| Compound | Method | Valence band offset (Te$_{2}$SO$_{7}$ relative to PbO) [eV] | Conduction band offset (Te$_{2}$SO$_{7}$ relative to PbO) [eV] |
|---|---|---|---|
| PbO (100) covered by Te$_{2}$SO$_{7}$ (110) | r2SCAN+rVV10 with HSE06 band edges | -2.15 | -0.22 |